When orthorhombic CdAg2SiSeS3 in Pmn21 is calculated with r²SCAN, the G is 16 GPa and the elastic modulus is 44 GPa.
We ran r²SCAN on Ca12V7ReO32 in P1 and found that its mass density is 3.84 g/cc, its formation energy with respect to competing phases is 22 meV per atom and its cohesive energy per atom is 6.00 eV atom⁻¹.
We ran r²SCAN on orthorhombic Ga2CuTi3 in Cmmm and found that its magnetization M is 0.00 μB per atom.
When monoclinic Ca2Si2As3P in C2 is calculated with HSE06, the theoretical direct band gap is 2.15 eV, the theoretical Eg^SOC is 1.68 eV, the mass density is 3.46 g/cc and the formation energy with respect to competing phases is 64 meV per atom.
We ran r²SCAN on tetragonal RuLaGe(0 0 1) in P4/nmm and found that its WF is 2.22 eV.
We ran HSE06+D3 on tetragonal Cd3HgTe4 in I-42m and found that its volume per atom is 33.5 Å³ per atom.
When monoclinic HgCu2GeTe3S in Cm is calculated with r²SCAN, the volume per atom is 26.3 Å³ per atom.
When tetragonal In2Sr3O6 in I4/mmm is calculated with HSE06, the theoretical band-gap energy is 2.23 eV.
We ran r²SCAN on orthorhombic In2Ag5(0 0 1) in Cccm and found that its surface energy σ is 0.82 J/m^2.
When trigonal Ru2ZnO6 in P321 is calculated with r²SCAN, the volume per atom is 10.2 Å³ per atom.
We ran HSE06 on Zn2ScSbO6 in R3 and found that its theoretical direct band gap is 4.57 eV, its mass density is 5.90 g/cc and its formation energy with respect to competing phases is 15 meV per atom.
We ran r2SCAN+rVV10 on orthorhombic CaBaGe in Pnma and found that its B0 is 34 GPa.